First-principles data

Compound; System; Method; Remark; (+2/0) charge transition level above the a-Al2O3 VBM [eV]
oxygen vacancy (V_O) close to the interface between amorphous Al2O3 and amorphous SiO2; within non-crystalline Al2O3, 5.2 Å from interface no. 1; TASK; "one site in one model; a nearby site is lower; a lower state of another sort isn't counted; includes a wider rearrangement of the stack; a lower structure may be missing; the same calculation in HSE06 missed its lab check"; 3.88